DFT results

amorphous Si₃N₄ with surface densities of 4.3 NH₂ and 4.3 NH per nm², reaction RuO4 → RuO4* (in which the surface's Si-N bond parts), 1.16 nm² periodic slab, gas held at 10 Pa by transition-state theory on HSE06-D3(BJ)//r²SCAN+rVV10 (remark: r2SCAN+rVV10 missed its lab check on sticking probabilities; an electron probably moves on adsorption; an unconfirmed saddle; its edge-sharing tetrahedra may be unusually reactive; its electronic state is in doubt; one patch of a glass that a learned potential made; the slab has a lower form; with estimated vibrations) => Arrhenius activation energy of the reaction from the adsorbed state (250 °C) 1.36 eV, log10 of the rate constant of the reaction from the adsorbed state in s⁻¹ (250 °C) 0.7
bare Ru(0001), reaction NiCp2 → C10H9Ni* + H* (by C-H scission; NiCp2 = bis(cyclopentadienyl)nickel), 1.01 nm² cell, gas at 10 Pa by transition-state theory on r²SCAN+rVV10 (remark: this method missed its lab check on sticking probabilities; crowded by its periodic images; the adsorbed molecule has a nearly broken bond) => Arrhenius activation energy of the reaction from the adsorbed state (250 °C) 0.12 eV, log10 of the prefactor of the reaction from the adsorbed state in s⁻¹ (250 °C) 12.2, log10 of the rate constant of the reaction from the adsorbed state in s⁻¹ (250 °C) 11.1
W (110), bare, reaction [C5H14NSi]* + SiH2I2 → I* + [C5H14NSi]SiH2I* at a full inhibitor layer of (dimethylamino)trimethylsilane (bound by SiMe3(NMe2) → SiC5H14N* + ½ H2; 2.0 per nm²), 1.48 nm² periodic slab, gas held at 10 Pa by transition-state theory on r²SCAN+rVV10 (remark: not checked against measurements; with estimated vibrations) => Arrhenius activation energy of the reaction from the adsorbed state (400 °C) 0.68 eV, log10 of the prefactor of the reaction from the adsorbed state in s⁻¹ (400 °C) 12.9, log10 of the rate constant of the reaction from the adsorbed state in s⁻¹ (400 °C) 7.8, log10 of the reaction probability per collision (400 °C) -7.0
a-SiO₂ (4.1 OH/nm²), reaction [C7H17NO2Si]H* + MoO2Cl2 → [C7H17NO2Si]MoO2Cl* + HCl at a full inhibitor layer of (3-aminopropyl)triethoxysilane (bound by APTES + H* → SiC7H18NO2* + C2H6O; 1.4 per nm²), less one molecule per cell,, 1.45 nm² periodic slab, gas held at 10 Pa by transition-state theory on HSE06-D3(BJ)//r²SCAN+rVV10 (remark: not checked against measurements; one patch of a glass that a learned potential made; the slab has a lower form; with estimated vibrations) => Arrhenius activation energy of the reaction from the adsorbed state (400 °C) 1.33 eV, log10 of the rate constant of the reaction from the adsorbed state in s⁻¹ (400 °C) 4.0, log10 of the reverse rate constant in s⁻¹ (400 °C) 11.5, Arrhenius activation energy of desorption of the gaseous product (400 °C) 0.26 eV, log10 of the rate constant of desorption of the gaseous product in s⁻¹ (400 °C) 13.0, log10 of the reaction probability per collision (400 °C) -5.2
a-Al₂O₃ (7.2 OH/nm²), reaction [C5H7O2]* + HfCl4 → Cl* + [C5H7O2]HfCl3* at a full inhibitor layer of acetylacetone (enol) (bound by Hacac + OH* → C5H7O2* + H2O; 3.6 per nm²), 1.11 nm² periodic slab, gas held at 10 Pa by transition-state theory on optB88-vdW//r²SCAN+rVV10 (remark: not checked against measurements; an unconfirmed saddle; one patch of a glass that a learned potential made; the slab has a lower form; with estimated vibrations) => Arrhenius activation energy of the reaction from the adsorbed state (250 °C) 1.41 eV, log10 of the rate constant of the reaction from the adsorbed state in s⁻¹ (250 °C) -0.5, log10 of the reaction probability per collision (250 °C) -2.0
amorphous HfO2 with 6.7 OH per nm², reaction O-H* + HfCp2Cl2 → O-Hf(C5H5)Cl2* + CpH (HfCp2Cl2 = dichlorobis(cyclopentadienyl)hafnium) at a full inhibitor layer of acetic acid (bound by AcOH + OH* → C2H3O2* + H2O; 6.7 per nm²), less one molecule per cell,, 1.19 nm² cell, gas at 10 Pa by transition-state theory on ωB97M-V//r²SCAN+rVV10 (remark: not checked against measurements; a surface atom is drawn up, over an unknown barrier; from a constrained structure, not a true saddle; one patch of a glass that a learned potential made; the true top may be higher; with estimated vibrations) => Arrhenius activation energy of the reaction from the adsorbed state (250 °C) 1.42 eV, log10 of the rate constant of the reaction from the adsorbed state in s⁻¹ (250 °C) -2.0, log10 of the reverse rate constant in s⁻¹ (250 °C) -2.8, log10 of the reaction probability per collision (250 °C) -12.3
clean TiN(100) surface, reaction RuO4 → RuO3* + O* at a full inhibitor layer of benzotriazole (bound by benzotriazole → C6H4N3* + ½ H2; 5.0 per nm²), less one molecule per cell,, 1.78 nm² periodic slab, gas held at 10 Pa by transition-state theory on rev-vdW-DF2//r²SCAN+rVV10 (remark: not checked against measurements; from a constrained structure, not a true saddle; the adsorbed precursor is ionized, so this holds only at about one per cell; the rate leaves out the wait in a deeper state, so may be far too fast; the top may be a constrained point on the way into the layer; with estimated vibrations) => Arrhenius activation energy of the reaction from the adsorbed state (250 °C) 1.06 eV, log10 of the rate constant of the reaction from the adsorbed state in s⁻¹ (250 °C) 1.8
bare Si(100), with buckled dimers (p(2×2)), reaction SiH3Me → SiH2Me* + H* (SiH3Me = methylsilane), 1.18 nm² cell, gas at 10 Pa by transition-state theory on r²SCAN+rVV10 (remark: this method missed its lab check on sticking probabilities; a lower path may exist) => Arrhenius activation energy of the reaction from the adsorbed state (250 °C) 0.27 eV, log10 of the prefactor of the reaction from the adsorbed state in s⁻¹ (250 °C) 12.3, log10 of the rate constant of the reaction from the adsorbed state in s⁻¹ (250 °C) 9.6, log10 of the reverse rate constant in s⁻¹ (250 °C) -6.7, log10 of the reaction probability per collision (250 °C) -1.1
Cu (111), bare, reaction Hf(NMe2)4 → C8H23HfN4* + H* (by C-H scission; Hf(NMe2)4 = tetrakis(dimethylamido)hafnium) at a full inhibitor layer of 1,3-dimethylimidazol-2-ylidene (bound by IMe → C5H7N2* + ½ H2; 3.4 per nm²), less one molecule per cell,, 1.48 nm² periodic slab, gas held at 10 Pa by transition-state theory on optB88-vdW//r²SCAN+rVV10 (remark: not checked against measurements; from a constrained structure, not a true saddle; its electronic state is in doubt; the inhibitors move aside, over an unknown barrier; with estimated vibrations) => Arrhenius activation energy of the reaction from the adsorbed state (250 °C) 1.69 eV, log10 of the rate constant of the reaction from the adsorbed state in s⁻¹ (250 °C) -6.4, log10 of the reaction probability per collision (250 °C) -14.9